Computed values

1. Cu5Pt5InPb [Pmmm], 1 + 1 superlattice: HSE06 (remark: doubtful: it includes the strain energy of another functional's geometry) enthalpy of formation -0.28 eV per atom
2. U2SbAsSe2 [P-4m2], 1 + 1 superlattice: SevenNet-0 (machine-learned potential) enthalpy of formation -0.93 eV per atom
3. MoRuSi [Pnma]: WC (remark: doubtful: it includes the strain energy of another functional's geometry) enthalpy of formation -0.39 eV per atom
4. HfPdNiGa [F-43m]: MACE-MPA-0 (machine-learned potential) enthalpy of formation -0.61 eV per atom